DFT results

[r²SCAN] CaPd2Sb in #166: formation energy = -0.78 eV/atom
[GGA-PBEsol] Ba2NiPdO6 in #156: electron effective mass = 2.95 m_e